| Compound | Symmetry | Functional | Remark | Heat of formation [eV atom⁻¹] |
|---|---|---|---|---|
| MnPt2Zn8 | Immm | r²SCAN | not the ground state | -0.31 |